Simulation summary

Li5TaO5 (space group C2/m), (010) surface; r²SCAN; surface energy 0.72 J/m²
(100) Mg6In2N surface (space group P4/mmm, No. 123); r²SCAN; surface energy 0.82 J/m²
(24-1) Zn2WO4 surface (space group C2/c, No. 15); r2SCAN+U; surface energy 0.39 J/m²
(211) TiNb2 surface (space group P2_1/m, No. 11); r2SCAN+rVV10; surface energy 2.43 J/m²
wurtzite ZnSe (space group P63mc), (21-30) surface; r²SCAN; surface energy 0.38 J/m² [lab value: ZnSe (F-43m): surface energy = 0.6 J/m² ((110) face, fracture energy, fracture experiments)]
(0001) trifluoramine oxide surface (space group R3m, No. 160); r2SCAN+rVV10; surface energy 0.08 J/m²
(010) BiTa3O10 surface (space group Pmm2, No. 25); r²SCAN (remark: may be polar); surface energy 0.74 J/m²
(100) elpasolite-type K2LiFeF6 surface; r²SCAN; surface energy 0.50 J/m²
(10-13) V2Mn5Co2Al3 surface (space group P-3m1, No. 164); r²SCAN; surface energy 2.17 J/m²
(111) Ti2Ni-type Hf2Ni surface, spin-unpolarized; r²SCAN; surface energy 2.08 J/m²
(011) Hf2Sn4Ta2O13 surface (space group C222_1, No. 20); r²SCAN; surface energy 0.97 J/m²
(110) ordered BeTe0.5Se0.5 surface (space group Pna2_1, No. 33); r²SCAN; surface energy 0.42 J/m²
(110) Ba8Fe7GaSi4O28 surface (space group P1, No. 1), alternative slab cut; r2SCAN+U; surface energy 0.80 J/m²
half-Heusler TiNiSn (space group F-43m), (331) surface, no spin; r²SCAN (remark: may be polar); surface energy 2.09 J/m²
(001) Ti(NH3)2(CH4)F4·H2O surface (space group P1, No. 1), alternative slab cut; r2SCAN+rVV10; surface energy 0.15 J/m²
(011) TiTaO3N surface (space group P2_12_12_1, No. 19); r²SCAN; surface energy 1.43 J/m²
(101) TlCu3In6SiTe13 surface (space group P1, No. 1); r2SCAN+rVV10; surface energy 0.42 J/m²
TeSe2 (space group P2/c), (10-2) surface; r²SCAN; surface energy 0.10 J/m²
La2WO6 (space group P31c), (10-11) surface; r²SCAN; surface energy 1.00 J/m²
(01-13) Mg3H4O surface (space group P3m1, No. 156); r2SCAN+rVV10; surface energy 0.62 J/m²
(10-11) Cu3WSbTe3 surface (space group R3m, No. 160); r²SCAN (remark: may be polar); surface energy 0.45 J/m²
(21-30) barium germanate surface (space group P6_3cm, No. 185); r²SCAN; surface energy 0.79 J/m²
Y2RhAg (space group Fm-3m), (331) surface; GGA-PBEsol; surface energy 1.21 J/m²
(110) CsTl3Sn4S6 surface (space group P2_1, No. 4); r2SCAN+rVV10; surface energy 0.28 J/m²
(01-15) KBaIn2Nb4O12 surface (space group R-3m, No. 166); r²SCAN; surface energy 0.84 J/m²
(201) TiNb6V4O14 surface (space group C2/c, No. 15); r2SCAN+U (remark: may be polar); surface energy 1.90 J/m²
(201) Pd3CuH4 surface (space group Pbam, No. 55); r²SCAN; surface energy 0.59 J/m²
(112) TaOsP surface (space group Pnma, No. 62); r²SCAN; surface energy 2.02 J/m²
(201) LaAcAl2O6 surface (space group P4/mmm, No. 123); r²SCAN; surface energy 1.64 J/m²
Ca4Ta3NbN8 (space group P2/m), (141) surface; r²SCAN; surface energy 1.02 J/m²
(021) HfZrO surface (space group Cmmm, No. 65); r²SCAN; surface energy 1.56 J/m²
(10-12) Al2TeO6 surface (space group P-31m, No. 162); r²SCAN; surface energy 1.83 J/m²